DFT results

crystal & space group & method & remark & conduction-band effective mass [m_e] \\
\hline
GdYNb2O8 & I-4m2 & PBEsol & doubtful & 5.96 \\